Simulation summary

free-standing HfO2 slab (parent phase: cubic Fm-3m, orientation: (100), cation layers: 6), each surface carrying 2 added H2O per 25 Å² by HSE06 on r2SCAN+rVV10 geometries (remark: not checked against measurements; the film left that phase as it relaxed, and what it became depends on the search; sensitive to the arrangement of H) => abs. face-to-face vacuum-level offset 1.27 eV